DFT results

DFT-LDA predicts that the (100) facet of Ta₂ZrC (Cmmm, orthorhombic) (9.6 Å thin film) (remark: doubtful: it includes the strain energy of another functional's geometry) has a surface energy of 2.6 J/m2.
DD-RSH-CAM predicts that In4Se3S (R3m) has a computed widest gap near the Fermi level of 1.481 eV and a computed gap between filled and empty levels of 1.481 eV.
SG4 gives a neutral Mg-on-Zr antisite in Mg2Zr3Pd3 (P63/mcm) (32-atom cell) a density of states within about 0.4 eV of the Fermi level of 0.765 states/eV per atom.
PET-OMAD-S (machine-learned potential) predicts that NbTaN (P2₁/m, monoclinic) has a volume of 13 Å³/atom.